Compound & Space group & System & Functional & Surface formation energy [J/m2] \\
\hline
In$_3$Ru (1 0 0) & Pnma & t$_{film}$ = 10.9 Å & PET-MAD-S 1.6 (machine-learned potential) & 1.24 \\